First-principles data

Q: What does DFT-r2SCAN give for B6LaRh12 in R-3m, #166?
A: The n(La 5d) per atom summed over filled states is 1.8, the occupied La 5d band centre relative to EF is -2.74 eV, the n(La 4f) per atom summed over filled states is 0.2, the occupied La 4f band centre relative to EF is -1.66 eV, the n(Rh 4d) per atom summed over filled states is 8.1 and the occupied Rh 4d band centre relative to EF is -3.16 eV.

Q: What does r2SCAN+rVV10 give for Cl6La2Rb in C2/c, #15?
A: The average Bader charge of Rb is 0.89 e, the average Bader charge of La is 1.86 e and the average Bader charge of Cl is -0.77 e.

Q: What does DFT-r2SCAN give for CrLa4OSe6 in Pmn21, #31?
A: The E_form is -2.3 eV/atom.

Q: What does DFT-r2SCAN give for LaS3Sc2 in P-3m1, #164?
A: The visible light transmittance of a 10 nm film is 79 %, the energy width ΔE of the hyperbolic window is 0.00 eV and the average interband dielectric loss factor ε″ over the 800–2500 nm band is 9.9.